crystal  symmetry  system  method  remark  result
gas-phase reaction GaCl2(NHMe) → GaCl2 + NHMe  -  -  a collision-limit estimate on ωB97M(2)//PBE0-D3(BJ)  not checked against measurements  log₁₀ of the upper-bound high-pressure-limit rate coefficient in s⁻¹ at 200 °C -18.7; log₁₀ of the upper-bound high-pressure-limit rate coefficient in s⁻¹ at 300 °C -12.2; log₁₀ of the upper-bound high-pressure-limit rate coefficient in s⁻¹ at 400 °C -7.6
TiSi2 (Strukturbericht C54), (131) twin boundary, Ru on Ti site  -  1 solute atom per 0.73 nm², axes chosen with a < b < c  r2SCAN meta-GGA  not checked against measurements  segregation energy at the most stable site, relative to a substitutional site in bulk TiSi2 (negative = favorable segregation) -0.26 eV
the reaction CH3O* → HCHO* + H* on Si-terminated IrSi(011) (axes b < a < c)  -  -  rev-vdW-DF2  -  C-H separation at the saddle point for the dissociating bond 1.55 Å; absolute value of the transition-state imaginary frequency, frozen slab 931 cm^-1; Bader charge on the adsorbate in the transition state (net) -0.74 e; ΔZPE‡ (forward) -0.15 eV
O at an interstitial site in a-InGaZnO4  -  at a site where it rests at charge 0 as a peroxide ion, with O bonded to Zn at 2.05 Å, Ga at 2.07 Å, and O bonded to Ga at 1.95 Å, Zn at 2.10 Å, In at 2.28 Å, Fermi level at the conduction band minimum, against ½O2  HISS  a learned potential made the glass; not checked against measurements, and a related check on crystals missed; one site in one model  E^f (q = 0) 1.09 eV; E^f (q = -2) -2.05 eV
BN (boron nitride)  #216  (H_i + O_N) complex, lowest formation energy configuration for each q  DD-r2SCAN  the pair may not be bound; not checked against measurements  trace of the relaxation volume tensor for q = +2, EF at the VBM 4.9 Å³; relaxation volume ΔV_rel of the +2 charge state, Fermi energy at the conduction band edge 6.1 Å³; minimum dE_f/dε over defect orientations for biaxial tensile strain in the (001) plane, q = +2, EF at the VBM -213 meV/%; upper bound over defect orientations of the formation energy change per unit tensile biaxial strain in the (001) plane, charge +2, Fermi level at VBM -167 meV/%; strain sensitivity of the defect formation energy under [110] uniaxial tensile stress, signed minimum over orientations (q = +2, Fermi level at VBM) -179 meV/%; strain coefficient of the formation energy (tension positive) for uniaxial loading along [110] with free lateral relaxation, most positive over orientations, charge +2, Fermi level at EV -36 meV/%
amorphous Ga2O3  -  Ga atom (bonded to 6 O; 4.00 Å from the defect) at an O vacancy (charge 0; the missing O was bonded to 3 Ga; nearest metals Ga at 1.4 Å, Ga at 1.5 Å, Ga at 2.3 Å, Ga at 3.2 Å and Ga at 3.6 Å)  HSE06 on r2SCAN geometries  such values missed their lab check; a learned potential made the glass  quadrupole interaction constant C_Q of the ⁷¹Ga nucleus -18.7 MHz
CH3 adsorbed on Al-terminated theta-CuAl2(001)  -  -  detailed balance with unit sticking on rev-vdW-DF2  this method missed its lab check on binding energies  log10(k_des/s⁻¹) at 200 °C -7.6; log10(k_des/s⁻¹) at 300 °C -3.6; log10(k_des/s⁻¹) at 400 °C -0.8
Cl-terminated Si(100)-(2×1) (one Cl per dimer atom)  -  Al atom (in CH3AlCl; bonded to C and Cl, and to Cl of the surface) of reacted AlMe2Cl (split into CH3AlCl2 (with Cl from the slab, with no bond to the surface) and CH3 (on Si)), coverage = 0.85/nm2  PBEsol ΔSCF on r2SCAN+rVV10 geometries  its lab check passed, but had no case like this; its calibration, in a metal, may not carry over; other products may be lower  Al 2p3/2 binding energy (referenced to the vacuum level of the adsorbate-free surface, calibrated to one measured line) 80.08 eV
elementary step CCHCHCC* + * → CHCHCC* + C* on Mo(111)  -  -  harmonic transition-state theory on rev-vdW-DF2  this method missed its lab check on barriers; a much lower path may exist  base-10 logarithm of the forward reaction rate constant in s⁻¹ at 200 °C 0.5; base-10 logarithm of the forward reaction rate constant in s⁻¹ at 300 °C 2.7; base-10 logarithm of the forward reaction rate constant in s⁻¹ at 400 °C 4.3; log₁₀(k_−1/s⁻¹), reverse step, per site with θ = 1 for each reacting adsorbate, T = 300 °C 3.2
(0001) surface of fluorinated α-Al2O3, 15.3 F atoms/nm²  -  ligand transfer F* + Si(CH3)4 → CH3* + SiF(CH3)3, which hands CH3 to a top Al atom (originally bonded to 3 O and 3 F), surface area of 1.37 nm² per cell  r2SCAN+rVV10  a surface atom is also pulled from its site; the product has a lower form  length of the newly formed C-Al bond in the product 1.91 Å
GaN(10-10) surface with every top-layer Ga capped by one NH2 and every top-layer N capped by one H  -  reaction N-H* + SiMe3(NMe2) → N-SiMe3* + HNMe2 (first ligand exchange), A = 0.99 nm² per surface cell  RPBE//r2SCAN+rVV10  not checked against measurements  adsorption energy before reaction (negative if bound) 0.38 eV; reaction energy ΔE, separated reactants → separated products 0.39 eV; reaction energy from separated reactants to adsorbed products, before desorption 0.60 eV; E_des of the gaseous product -0.21 eV
O interstitial at the asymmetric 64° (8 -9 1 12)/(3 2 -5 -18) grain boundary in hcp Ru  -  position 99 in the MLIP stability order of 159 sites (most stable = 1), coverage of 0.8 solute atoms per nm²  PBEsol + Landauer transport  the same calculation in r2SCAN missed its lab check on pure metals' clean boundaries  solute-induced increase in specific grain boundary resistance 0.070 fΩ m²; area-specific resistance 0.762 fΩ m²; mean electron reflection probability for incidence from the (8 -9 1 12) grain 55.8 %; mean electron reflection probability for incidence from the (3 2 -5 -18) grain 57.6 %; G/A (Landauer) 0.7439 ×10¹⁵ S/m²
oxygen vacancy near the a-SiO2/a-InGaZnO4 interface  -  0.3 Å into the amorphous SiO2 from interface 1, total charge 0, reaction: the O vacancy + H2 → 2 H on its cations  r2SCAN+rVV10 + transition-state theory with a kT/h prefactor  one path at one site in one model; may include a change elsewhere in the stack; not checked against measurements  log10(k_forward [s⁻¹]), ZPE included, at 125 °C -3.3; log10(k_forward [s⁻¹]), ZPE included, at 400 °C 3.5; log10 of the ZPE-corrected reverse rate constant in s⁻¹ at 125 °C -14.1; log10 of the ZPE-corrected reverse rate constant in s⁻¹ at 400 °C -2.9
gas-phase ligand exchange Ru(EtCp)2 + AlCl3 → Ru(EtCp)Cl + Al(EtCp)Cl2  -  -  PW6B95-D3(BJ)//ωB97X-D3(BJ)  not checked against measurements  heat of reaction ΔH at 298 K 226.9 kJ mol⁻¹
gas-phase dissociative ionization e⁻ + i-C3F7OCH3 → CF3CF(O)CF3⁺ (rearranged) + CH3 + 2 e⁻  -  parent molecule: heptafluoroisopropyl methyl ether  r2SCAN-D4//ωB97X-D3(BJ)  -  0 K thermochemical limit for the reaction 11.31 eV
Cu  Fm-3m  free-standing 0.25 nm thick (110) film, 2 atomic layers, 300 K, current along [1-10]  RPBE on rescaled r2SCAN geometries  not checked against measurements  ballistic Landauer conductance per width 4.46 G₀/nm; area-normalized ballistic conductance 1.33 ×10¹⁵ S/m²; ballistic conductance per area normalized to the bulk value 1.19; (σ/τ)/(σ/τ)_bulk at equal constant τ 1.22
SiH-covered Ni-terminated δ-Ni2Si(100), indexed with b < a < c  -  in-plane cell area 1.05 nm²  optB88-vdW//rev-vdW-DF2  not checked against measurements; the surface itself rearranges  average formation energy per adsorbate with respect to SiH4 and H2 gases, 13.4 adsorbates/nm² -0.44 eV; average formation energy per adsorbate with respect to SiH4 and H2 gases, 15.3 adsorbates/nm² -0.22 eV
Si0.5Ge0.5(100)-(2×1), with one H on each dimer atom  -  etch step (*Ge)(*GeH)(*Si)SiH + HF(g) → (*Ge)(*Si)SiHF + *GeH2 (HF breaking the Si-Ge dimer bond), four-coordinate silicon site, initial bond distances 1.49 Å to hydrogen, 2.36 Å to silicon, 2.40 and 2.45 Å to germanium, 1.22 nm² cell  r2SCAN+rVV10  one random arrangement of the alloy  Si-F separation at the saddle point (bond formed in the reaction) 2.09 Å; Ge-H separation at the saddle point (bond formed in the reaction) 2.05 Å; fluorine-hydrogen distance in the transition-state geometry, for the bond that breaks 1.01 Å; silicon-germanium distance in the transition-state geometry, for the bond that breaks 3.08 Å; lower bound on the imaginary-mode wavenumber of the transition state 298 cm^-1
O_Sn point defect in suspended monolayer SnO  -  -  r2SCAN+rVV10 + spin-orbit coupling  the same atoms are lower as another defect; such values missed their lab check  ε(−/2−) − Ev 1.83 eV; Ec − ε(−/2−) 1.58 eV; vacuum-aligned ε(-1/-2) -4.03 eV
single Br-for-Si substitution in the terminating Co/Si plane of CoSi(100)  -  relaxed Br position: off-site  RPBE on rescaled rev-vdW-DF2 geometries  the same calculation in rev-vdW-DF2 missed its lab check on pure metals  segregation energy E_seg with respect to the same type of site at a depth of 4.4 Å (negative if this site is favoured) -5.19 eV
monoclinic ZrO2  P21/c  Si on Zr's site next to interstitial H, charge -1, C1 symmetry, local vibrational mode: the highest of 6, mainly a stretch of Si-H  r2SCAN meta-GGA  -  mode frequency (harmonic) 2700 cm^-1; ω_harm (defect H → D) 1942 cm^-1; harmonic vibrational frequency with silicon-30 substituted for the defect's silicon-28 atom 2697 cm^-1
the gas-phase dissociation RhCp(NCMe)⁺ → Rh(NCMe)⁺ (rearranged) + Cp  -  NCMe: acetonitrile  ωB97M-V//ωB97X-D3(BJ)  not checked against measurements  0 K dissociation energy 3.52 eV
amorphous SiO2 with 4.1 Si-CH3 per nm²  -  HfCl4 adsorbed, 1.45 nm² cell  r2SCAN+rVV10  one patch of a glass that a learned potential made; the slab may have a lower form  nearest-neighbor distance from the molecule's Hf to surface O 2.35 Å; max. Δd/d0 of the molecule's Hf-Cl bonds on adsorption 4 %; Bader charge of the adsorbate -0.07 e
HfO2 (polar orthorhombic, No. 29) doped with Al and Ta on 3.12% and 3.12% of the cation sites respectively  -  unstressed, one Hf30AlTaO64 special quasi-random structure, single-domain, long axis labelled 1, positive 3 along the polarization relative to the fluorite parent phase  DFT-LDA  not checked against measurements  elastic stiffness C44 93 GPa; elastic stiffness C55 97 GPa; elastic stiffness C66 136 GPa
N on O's site in amorphous In-Zn oxide (In:Zn = 5:1)  -  at an O site originally bonded to In at 2.09 Å, In at 2.10 Å, In at 2.16 Å  r2SCAN meta-GGA  a learned potential made the glass; not checked against measurements, and a related check on crystals missed; a single hole may be bound too weakly; one site in one model; may include the glass's own relaxation  effective correlation energy U -0.60 eV
reaction SnOCl2(g) → SnCl2(g) + O(g)  -  -  PBE0-D3(BJ)//ωB97X-D3(BJ)  not checked against measurements  BDE(0 K) 2.18 eV
tetragonal (P42/nmc) Hf0.25Zr0.75O2 with Ce on 3.12% of the cation sites  -  stress-free, one quasi-random Zr24Hf7CeO64 cell  r2SCAN+rVV10  -  average Born effective charge of Ce 5.37 e; average Born effective charge of Zr 5.45 e; average Born effective charge of Hf 5.36 e; average Born effective charge of O -2.71 e
Ag in place of one Ir atom 4.6 Å below the stepped Ir(211) surface  -  -  rev-vdW-DF2  -  Δz of Ag from the topmost clean-surface atoms (positive outward) -4.58 Å; deviation of the silver atom from the regular lattice position 0.01 Å; Ag–Ir NN distance 2.75 Å; q_Bader(Ag) 0.14 e; Δr_max (host atoms) 0.05 Å
reaction of H3PO4 with Si(OH)3(OAl(OH)2(H2O)) in aqueous solution to form P(O)(OH)2(OAl(OH)2(H2O)) and Si(OH)4  -  undissociated species, c = 1 mol/L, pure H2O as implicit solvent only  DLPNO-CCSD(T)/CBS//B3LYP-D4 plus ωB97M-V/SMD solvation  checked against only a few measurements  Gibbs free energy of reaction at 25 °C -21.9 kJ mol⁻¹
NO/Mo5Si3(110) adlayer system with Si termination  -  in-plane cell area 1.01 nm²  optB88-vdW//rev-vdW-DF2  not checked against measurements  ΔE_ads per adsorbate (mean, 1.0 nm^-2, negative = exothermic) -2.83 eV; ΔE_ads per adsorbate (mean, 4.0 nm^-2, negative = exothermic) -2.46 eV; ΔE_ads per adsorbate (mean, 5.0 nm^-2, negative = exothermic) -2.30 eV; ΔE_ads per adsorbate (mean, 6.0 nm^-2, negative = exothermic) -2.22 eV
NiAl (nickel monoaluminide)  #221  constant hydrostatic P = 4 GPa, tension ∥ [100], other σij relaxed, σ and ε referenced to the state under P alone  r2SCAN meta-GGA  past the first instability in r2SCAN  ε_trans along [010] at ε_axial = +55% -11.7 %; ε_trans along [010] at ε_axial = +57.5% -11.8 %; ε_trans along [010] at ε_axial = +60% -11.9 %; ε_trans along [010] at ε_axial = +62.5% -12.0 %; ε_trans along [010] at ε_axial = +65% -12.1 %; ε_trans along [010] at ε_axial = +67.5% -12.2 %
amorphous ternary oxide containing indium and gallium in a mole ratio of 1 to 2  -  O atom (bonded to 2 In and 1 Ga; 3.16 Å from the defect) at an O vacancy holding one H (charge +1; as H on metal; the missing O was bonded to 2 In and 1 Ga; nearest metals Ga at 1.9 Å, In at 2.2 Å, In at 2.4 Å, Ga at 3.0 Å and Ga at 3.4 Å)  r2SCAN meta-GGA  such values missed their lab check; a learned potential made the glass; the sign means little, as η is near 1  C_Q (e²qQ/h) of ¹⁷O 5.47 MHz; EFG asymmetry parameter η 0.97